compound  space group  case  method  remark  ionization potential (IP) [eV]  measured
PbZnSe2 (lead zinc selenide)  #160  2D sheet, 4 layers thick  HSE03  doubtful  5.87  -
BaLi2GeS4  #121  (100) surface, 13.4 Å slab  r2SCAN+D3(BJ)  -  6.35  -
SnBiSbSe4  -  sheet  revPBE  doubtful  5.31  -
HfZrO4  Pmmn  (100) surface, 5.4 Å film  GGA-PBEsol  -  4.70  -
M-type YTaO4  -  (010) surface, 11.1 Å slab  GGA-PBE  -  7.08  -
Cs2CuNbSe4 (cesium copper niobium selenide)  #70  (100) surface, 5.7 Å slab  HSE06  -  4.36  -
wurtzite AlP  #186  (10-10) surface, 6.7 Å slab  GGA-PBEsol  -  5.77  -
wurtzite AlN  P63mc  (10-10) surface, 5.4 Å film  GGA-PBE  -  5.65  AlN (P63mc): ionisation energy 9.5 eV (air-exposed epitaxial film, unchanged after sputter and anneal, synchrotron ARUPS)
Sn3S5Se  #8  2D sheet, number of layers: 1  PBE+D3(BJ)  doubtful  6.25  -
In5P2As3  R3m  (11-20) surface, 8.6 Å film  rev-vdW-DF2  -  5.16  -
KMgSb (potassium magnesium antimonide)  #186  (10-10) surface, 4.2 Å slab  r²SCAN  -  3.56  -
GeSiO4  #113  (100) surface, 6.5 Å slab  HSE06@PBE  -  9.84  -
WMoS4  Cm  sheet, 1 layer  HSE06@PBE  -  6.01  -
TiSn3S7Se  -  2D sheet  revPBE  -  6.41  -
BN  -  Si substitutional on B (SiB) in a sheet, doped with 6.25% silicon  r²SCAN  doubtful  4.73  -
SnGeSSe  Pm  sheet, 4 layers  rVV10  doubtful  5.08  -
TiSnS4  P2/m  sheet, 1 layer  RPBE  -  6.09  -
BaSrHgAs2 (barium strontium mercury arsenide)  #156  (11-20) surface, 4.6 Å slab  GGA-PBEsol  -  3.96  -
Li4SSe  #166  (11-20) surface, 6.2 Å slab  PBE+D4  -  5.30  -
Pb2SSe  R-3m  (11-20) surface, 8.5 Å film  rev-vdW-DF2  -  4.81  -
In3Ga3Se4S2  -  2D sheet  HSE06@PBE  doubtful  6.47  -
MoSeTe  #186  2D sheet, 2 layers thick  PBE+D3(BJ)  doubtful  5.44  -
GaAlPSb  #160  (11-20) surface, 4.1 Å slab  PBE+D3  -  5.36  -
In2TeSe  -  2D sheet  PBE0@PBE  doubtful  6.30  -
alpha-PbF2  Pnma  (010) surface, 5.8 Å film  HSE06@PBE  -  7.19  -
orthorhombic TlI  -  2D sheet, 3 layers thick  LDA  -  5.37  TlI (Cmcm): ionisation energy 5.6 eV (photoelectric emission)
Y2ScGaN4 (yttrium scandium gallium nitride)  #8  (010) surface, 6.5 Å slab  r²SCAN  -  3.27  -
ZrTiO4 (zirconium titanium oxide)  #51  (100) surface, 9.7 Å slab  GGA-PBEsol  -  6.45  -
3R-MoSe2  -  2D sheet, number of layers: 1  PBE+D3(BJ)  -  5.29  -
LiGaSe2  R3m  (11-20) surface, 16.2 Å film  HSE06  -  6.12  -
Ti2N2ClBr  #25  2D sheet, number of layers: 1  LDA  doubtful  6.37  -
ZnO  F-43m  (110) surface, 6.4 Å film  HSE06@PBE  -  7.42  ZnO (P63mc): ionisation energy 7.3 eV (n-type, depends on adsorbed gases)